Simulation summary

1. bare (110)-oriented tungsten surface, surface W atom (bonded to 10 W, and to 2 C of the adsorbate; 0.1 Å above the adsorbate-free surface's top heavy atom; one of 2 alike) beside intact adsorbed benzene, coverage 0.88 per nm²: r2SCAN ΔSCF on r2SCAN+rVV10 geometries (remark: its lab check passed, but had no case like this) W 4f7/2 BE (vs. E_F, one-point calibration to experiment) 31.21 eV, ΔBE(W 4f7/2) vs. the substrate peak -0.18 eV, initial-state part of BE(W 4f7/2) − BE(substrate W 4f7/2) -0.11 eV, final-state term of ΔE_B(W 4f7/2) relative to the substrate peak -0.07 eV